First-principles data

Formula	Case	Theory	Remark	Thermodynamic transition level ε(+1/0) relative to the β-Ga$_{2}$O$_{3}$ VBM [eV]
interstitial H near the interface of amorphous Al2O3 on β-Ga2O3(-201)	0.0 Å into the β-Ga2O3 from interface 2, bonded to 1 O at charge +1, bonded to 1 Ga at charge -1	r²SCAN	one site in one model; one charge is only metastable; the H stays a proton, with its electrons on the stack's own atoms; the same calculation in HSE06 missed its lab check	4.20